DFT results

Crystal, Symmetry, Case, Theory, Remark, Result
alpha-AsGaO4, -, "Si-on-As substitution, in the growth environment that most promotes this defect", r²SCAN with HSE06 band edges, further charges may be stable, formation energy with the Fermi level at midgap 1.68 eV
spinel CdSc2Se4, -, "(111) surface, top layer a half-occupied layer of Sc, then Cd, from the bulk band edges", HSE06, -, IP 5.30 eV
Li5O5Ta, "C2/m, monoclinic", "H interstitial, in the growth environment that most promotes this defect", r²SCAN with HSE06 band edges, -, formation energy with the Fermi level at midgap 0.78 eV
rock-salt CsH, -, "(110) surface, top layer CsH, then CsH, from the bulk band edges", HSE06, -, IP 3.83 eV
AsCd2Ge2P3, "C2, monoclinic", "(11-1) surface, top layer CdP, then Ge, from the bulk band edges", HSE06, -, IP 5.39 eV
BiRhSe, P213, Rh vacancy, r²SCAN with HSE06 band edges, further charges may be stable, "zero-phonon line (ZPL) for electron capture at q = 0 0.37 eV; d_FC (electron capture, initial charge state 0) 0.04 eV; vertical emission energy for radiative electron capture by the 0 state 0.33 eV; emission FWHM at 300 K for electron capture in charge state 0 0.11 eV"
As2O9Zn4, "P21/c, monoclinic", "F-on-O substitution, crystallographic site 4e at (0.49, 0.17, 0.01), synthesis conditions most favoring the defect", r²SCAN with HSE06 band edges, further charges may be stable, formation energy with the Fermi level at midgap -0.24 eV
wurtzite AlN, P63mc, vacancy of Al next to a vacancy of N, r2SCAN, at or just beyond a band edge in HSE06, (-2/-3) thermodynamic transition level above the valence band edge 5.28 eV
ScTiCu4, P4/mmm, "(110) surface, ending in ScTiCu4 over ScTiCu4", r2SCAN, -, "surface relaxation Δz of the outer Sc atoms (relative to the slab center, outward positive) 0.24 angstrom; surface relaxation Δz of the outer Ti atoms (relative to the slab center, outward positive) -0.06 angstrom; surface relaxation Δz of the outer Cu atoms (relative to the slab center, outward positive) -0.10 angstrom"
MgPTe3, "R-3, rhombohedral", -, HSE06, -, calculated single-layer band gap 1.68 eV
TeF4, P212121, "(102) surface, ending in F over 2 F, F and Te2F3", r²SCAN+rVV10, -, filled surface-state level above E_v 0.14 eV; mean in-plane tensile surface stress 0.0 N/m
BaO21V8, "P-1, triclinic", "W-on-vanadium substitution, Wyck. 2i, x/a = 0.46, y/b = 0.18, z/c = 0.08", r²SCAN with HSE06 band edges, further charges may be stable, N_unpaired (q = +1) 0.00; N_unpaired (q = 0) 1